DFT results

When CaGaN in P4/nmm, no. 129 is calculated with DFT-PBE (remark: doubtful: the k-mesh, or the interpolation on it, may be too coarse), the near-Fermi-level density of states (DOS, window half-width ≈ 0.4 eV) is 0.163 states/eV per atom. When a neutral strontium vacancy in strontium disilicide in R-3m, no. 166 (36 atoms/cell) is calculated with DFT-r2SCAN, the near-Fermi-level density of states (DOS, window half-width ≈ 0.4 eV) is 0.156 states/eV per atom. When Ni2CuInSb in P3m1 is calculated with DFT-PBEsol, the near-Fermi-level density of states (DOS, window half-width ≈ 0.4 eV) is 0.388 states/eV per atom. When B2 TiRu is calculated with optB86b-vdW, the near-Fermi-level density of states (DOS, window half-width ≈ 0.4 eV) is 0.314 states/eV per atom. When Ti substituting for Ta (site 1 of 2) in Ta2NbP3 in C2 (1 in 10) is calculated with DFT-r2SCAN, the near-Fermi-level density of states (DOS, window half-width ≈ 0.4 eV) is 0.262 states/eV per atom. When manganese disulfide in Pa-3, no. 205 is calculated with WC, the near-Fermi-level density of states (DOS, window half-width ≈ 0.4 eV) is 0.620 states/eV per atom, the spin polarisation of the electronic states near the Fermi level is -95.36 % and the maximum atom-resolved spin moment is 1.103 Bohr magnetons. As measured, MnS2 (pyrite, Pa-3) has an ordered moment of 5 μB (for Mn). When a substitutional bismuth impurity at the niobium site (site 2 of 2) in ordered Ta$_{0.25}$Nb$_{0.75}$N in Imm2, no. 44 (dopant: Bi, 16.7%) is calculated with DFT-PBEsol (remark: doubtful: the average over energy may be far from the value at the Fermi level itself, and can even change the other way), the near-Fermi-level density of states (DOS, window half-width ≈ 0.4 eV) is 0.248 states/eV per atom. When a neutral nitrogen vacancy in HfWN$_2$ in P-6m2, no. 187 (36 atoms/cell) is calculated with DFT-PBE, the near-Fermi-level density of states (DOS, window half-width ≈ 0.4 eV) is 0.244 states/eV per atom. We ran DFT-r2SCAN on a neutral tin vacancy in ordered Sn$_{0.125}$Ge$_{0.75}$Si$_{0.125}$ in P3m1, no. 156 (32 atoms/cell) and found that its near-Fermi-level density of states (DOS, window half-width ≈ 0.4 eV) is 0.181 states/eV per atom. When a neutral Ge vacancy (14-fold site) in W2Ge3 in I4/mmm (25-atom cell) is calculated with DFT-PBE, the near-Fermi-level density of states (DOS, window half-width ≈ 0.4 eV) is 0.576 states/eV per atom. We ran DFT-PBEsol on Ir$_2$PdNi$_3$Si$_3$ in Amm2, no. 38 and found that its near-Fermi-level density of states (DOS, window half-width ≈ 0.4 eV) is 0.468 states/eV per atom and its ΔH$_{mix}$ relative to PdNiSi (P-62m) and IrNiSi (P-62m) is -3.677 meV per atom. We ran DFT-r2SCAN on a substitutional oxygen impurity at the nitrogen site in TaMoN in P4/nmm, no. 129 (1 of 8 replaced) and found that its near-Fermi-level density of states (DOS, window half-width ≈ 0.4 eV) is 0.264 states/eV per atom.